Calculated properties

[PET-MAD-S 1.6 (machine-learned potential)] NbHf₃C₂Si₂ (space group P3̄m1), P3̄m1 atomic arrangement with 0% mixed pairs: total energy with respect to the P3m1-ordered phase = 7.301 meV per atom